Simulation summary

ωB97M-V/SMD//B3LYP-D4 predicts that the formation of H2O and Al(OH)2(OAsH2)(H2O) from H2O2 and Al(OH)2(AsH2)(H2O) in aqueous solution (non-ionized species at 1 mol·L⁻¹ in pure water, solvent not modeled explicitly) (remark: checked against only a few measurements) has a ΔG_rxn at 25 °C of -395.7 kJ/mol and a ΔE_elec of reaction of -407.7 kJ/mol.

rev-vdW-DF2//r2SCAN+rVV10 gives the ligand transfer F* + HI → I* + HF, which hands I to a top Hf atom (originally bonded to 6 F) on (100)-oriented HfF4 surface (1.52 nm² supercell) (remark: r2SCAN+rVV10 missed its lab check on barriers; a lower path may exist) an activation energy from the adsorbed state of 0.64 eV, an apparent activation barrier relative to the separated reactants of 0.16 eV, a reverse barrier from the adsorbed products of 0.12 eV and a max_(i<j) (Ej − Ei) along the reaction path, including desorption of 0.90 eV.

RPBE//rev-vdW-DF2 gives MoOCl* → MoO* + Cl* on the Mo/Si-terminated (110) surface of tetragonal MoSi2 an activation barrier relative to the adsorbed reactant of 1.75 eV.

r2SCAN-D4/SMD//B3LYP-D4 with no outer waters gives [Ce(C2H4NO2)2(H2O)5]⁺(aq) + C2H4NO2⁻(aq) ⇌ [Ce(C2H4NO2)3(H2O)3](aq) + 2 H2O (ligand, in any protonation state: glycinate) (remark: the same calculation in ωB97M-V/SMD missed its lab check; the method's mean absolute error on like measurements is 10.1 log units; Ce's f orbital was held fixed, which can move it by several kJ/mol) a binding constant expressed as log10 K at 25 °C of 7.9.

PBEsol + Landauer transport gives Σ3 (111)[1-10] symmetric tilt grain boundary of CsCl-structured RuAl with substitutional Mg on Al sites (GB solute coverage = 1.62 atoms nm⁻²) (remark: the same calculation in r2SCAN missed its lab check on pure metals' clean boundaries; may not be converged) a segregation-induced change in GB specific resistance of -0.13 fΩ m², a RA product of 1.37 fΩ m², a mean reflection coefficient for electrons of 65.5 % and a ballistic Landauer conductance per unit area of 0.4783 ×10¹⁵ S/m².

r2SCAN+rVV10//rev-vdW-DF2 predicts that the surface step Zn(C2H5)(acac)* → Zn(acac)* + C2H5* on the Co(0001) surface (acac: acetylacetonate) (remark: the same calculation in rev-vdW-DF2 missed its lab check; a bond is so stretched that an adsorbate may be little more than its pieces) has an activation barrier relative to the adsorbed reactant of 0.07 eV.

r2SCAN meta-GGA predicts that the 12 O atoms (those within 4 Å of the defect) at an O vacancy holding one H (charge +1; as H on metal; the missing O was bonded to 5 Zn; nearest metals Zn at 1.9 Å, Zn at 2.3 Å, Zn at 2.3 Å, Zn at 2.4 Å and Zn at 2.7 Å) in non-crystalline Ga-Zn oxide of metal composition Ga:Zn = 1:5 (remark: not checked against measurements; a learned potential made the glass; without the cell's charged background, about 0.2 eV higher per unit of positive charge) has a mean initial-state chemical shift in O 1s binding energy with respect to the same sites in the defect-free host of 0.03 eV.

LAK on r2SCAN geometries gives an O atom (bonded to 4 In at 2.04 to 2.33 Å) in amorphous In-Zn oxide (In:Zn = 5:1) (defect-free, quenched sample 7) (remark: such values missed their lab check; a learned potential made the glass) a C_Q(¹⁷O) of 2.65 MHz.